At the HSE06+D3(BJ)//r2SCAN+rVV10 level, the MgO(100)-supported Ni_2 cluster (bare support) (without surface reaction) (remark: the same calculation in r2SCAN+rVV10 missed its lab check) shows an energy of the heaped or upright form less the flat-lying form of 0.53 eV.
According to rev-vdW-DF2//r2SCAN+rVV10, the etch step *ReF + *F → ReF2(g) (the Re is an adatom, and takes F from the terrace) on Re(0001) with a terrace F density of 1.0 per nm² (1.05 nm² slab cell) (remark: not checked against measurements; the open-shell product is less sure) has a reaction energy (to the separated products) of 5.77 eV and a desorption energy of the gaseous product of 5.90 eV.
According to HSE06 on r2SCAN geometries, a Ga atom (bonded to 4 O at 1.81 to 1.87 Å) (the lower in coupling of 2 such) in InGaZnO<sub>4</sub> (amorphous) (defect-free, melt-quenched sample 5) (remark: such values missed their lab check; a learned potential made the glass) has a quadrupole coupling C_Q of ⁷¹Ga of 15.8 MHz.
At the RPBE//r2SCAN+rVV10 level, the etch step (*Si)GeBr3 + H(g) → *Si• + GeHBr3(g) (H• breaking the last Ge-Si back bond, from the Ge side) on Si(111), with one H on each top Si atom (1.15 nm² cell) (remark: r2SCAN+rVV10 missed its lab check on barriers; its electronic state is in doubt; semilocal DFT tends to lower or remove radicals' barriers; the saddle covers only a later part of the step; the saddle covers only part of the step) shows a reverse barrier (from the adsorbed products) of 1.09 eV.
At the transition-state theory on HSE06-D3(BJ)//r2SCAN+rVV10 level, the reaction BuCCH → C6H9* + H* (by C-H scission, opening one of the surface's Si-N bonds; BuCCH = 1-hexyne) on amorphous Si3N4 with 4.3 NH2 and 4.3 NH per nm² (1.16 nm² cell, gas at 10 Pa) (remark: r2SCAN+rVV10 missed its lab check on sticking probabilities; its edge-sharing tetrahedra may be unusually reactive; one patch of a glass that a learned potential made; the product can fall back, so it assumes a further step that takes 1 s; the slab has a lower form) shows a log10 of the net rate per site in s⁻¹, ignoring competing reactions (150 °C) of -10.1, a log10 of the net rate per site in s⁻¹, ignoring competing reactions (250 °C) of -9.1, a log10 of the net rate per site in s⁻¹, ignoring competing reactions (350 °C) of -9.7 and a log10 of the net rate per site in s⁻¹, ignoring competing reactions (450 °C) of -10.2.
According to r2SCAN, the V<sub>Zr</sub>–V<sub>O</sub> complex in ordered Hf<sub>0.5</sub>Zr<sub>0.5</sub>O<sub>2</sub> (Pc) (-2 charge state, polar o-phase, Hf and Zr ordered on alternate (001) planes, O site with O–Zr = 2.04–2.16 Å (×2) and O–Hf = 2.13 Å (×1)) (remark: such values missed their lab check, which had only other elements; the frozen core may make Hf's shifts 10 to 20% too large) has an initial-state Hf 4f binding-energy shift from the perfect crystal (one atom 3.0 Å from the defect's centre) of -0.04 eV, an initial-state Hf 4f binding-energy shift from the perfect crystal (one atom 3.5 Å from the defect's centre) of -0.43 eV and an initial-state Hf 4f binding-energy shift from the perfect crystal (one atom 4.0 Å from the defect's centre) of -0.65 eV.
In experiments on TiSi2 (Fddd), the work function is 3.95 eV. According to optB88-vdW//rev-vdW-DF2, a (131) slab of TiSi<sub>2</sub> (titanium disilicide) (Fddd) (outer planes as cut: TiSi2/TiSi2/TiSi2/TiSi2 at depths of 0.0/0.6/2.3/2.9 Å, axes: 4.8 × 8.3 × 8.5 Å) (remark: not checked against measurements) has a work function of 4.37 eV.
According to PBEsol ΔSCF on r2SCAN geometries, an O atom (bonded to 2 Hf at 2.00 to 2.06 Å and 1 Pt at 2.07 Å; 2.0 Å into the monoclinic HfO2(010) from the electrode's outer plane) in a stack of monoclinic HfO2(010) between Pt(111) electrodes (remark: atoms' shifts narrowly missed their lab check; one small model of the interface; the oxide's binding energies are probably too high) has a core-level O 1s binding energy (from the Fermi level, calibrated to one measured line) of 530.02 eV.
According to PBE0-D3(BJ), the gas-phase reaction AsCl → As + Cl has a As-Cl distance to the leaving ligand in the reactant of 2.145 Å, a total Wiberg-Mayer bond order to the leaving ligand of 1.14, a relaxed force constant of the bond that breaks of 260 N/m, a Bader charge on the leaving ligand in the reactant of -0.47 e and an electronic dissociation energy to unrelaxed fragments of 318 kJ/mol.
According to scalar-relativistic ωB97M-V, the isolated neutral K–Y diatomic system (most stable electronic state found, E = 0 for the dissociated atoms) (remark: not checked against measurements) has an interaction energy (1.2 Å apart) of 66.58 eV, an interaction energy (1.3 Å apart) of 46.84 eV, an interaction energy (1.4 Å apart) of 33.33 eV, an interaction energy (1.5 Å apart) of 23.87 eV, an interaction energy (1.6 Å apart) of 17.18 eV and an interaction energy (1.8 Å apart) of 8.863 eV.
According to r2SCAN-D4//ωB97X-D3(BJ), the gas-phase dissociative ionization e⁻ + Cu(OtBu) → Cu + OtBu⁺ (rearranged) + 2 e⁻ (remark: not checked against measurements) has a thermochemical threshold energy at 0 K of 8.58 eV.
At the r2SCAN+rVV10 level, a single Zn adatom on Ru(0001) (unreacted with the surface) (remark: this method missed its lab check; the program warned about an electronic state) shows a binding energy against the free atom (positive if bound) of 2.07 eV.
According to LDA, a rutile cell of 12 TiO<sub>2</sub> formula units with 2 Ti replaced with Al and 1 O atom removed (lowest-energy config. found, stress = 0, SG Pm, ideal rutile axes a ≤ b) (remark: the same calculation in PBEsol on the r2SCAN+rVV10 structure missed its lab check) has an optical permittivity along a of 6.21, an optical permittivity along b of 6.21 and an optical permittivity along c of 7.48.
At the r2SCAN-D4/SMD//B3LYP-D4 level, the breaking of the Si-N bond in a cluster model of SiCN, Si(CH<sub>3</sub>)(OH)<sub>2</sub>-NHSiH<sub>3</sub>, by HF with H<sub>3</sub>O⁺ participation in the aqueous phase (1 M pre-complexed etchant, +3 explicit H2O, associative route) (remark: this method missed its lab check) shows a Gibbs energy of the reactant complex relative to the separated reactants (25 °C) of 4.6 kJ/mol, a Gibbs energy of the first transition state relative to the separated reactants (Si-F forms and 2 H transfers, 25 °C) of 23.2 kJ/mol, a Gibbs energy of the first intermediate relative to the separated reactants (adduct, 25 °C) of -8.9 kJ/mol, a Gibbs energy of the second intermediate relative to the separated reactants (adduct, 25 °C) of -3.3 kJ/mol and a Gibbs energy of the product complex relative to the separated reactants (25 °C) of -67.6 kJ/mol.
At the PBEsol level, polar orthorhombic (Pca21) ZrO2 with N on 3.12% of the anion sites and F on 3.12% of the anion sites (stress-free, Zr32O60N2F2 cell) (remark: not checked against measurements) shows a Hill bulk modulus of 210 GPa and a Hill shear modulus of 102 GPa.
According to HSE06-D3(BJ)//r2SCAN+rVV10, the etch step Br2(g) → Br (on 1 O) + Br (on 1 Ti) (Br2 breaking its Br-Br bond) on pristine rutile TiO<sub>2</sub>(110) (1.15 nm² slab cell) (remark: not checked against measurements; sensitive to the slab's thickness) has an activation barrier (from the adsorbed state) of 1.05 eV, a transition-state energy (relative to the separated reactants) of 0.24 eV, a reverse barrier of 0.75 eV and an overall barrier (largest rise from any state to a later one) of 1.05 eV.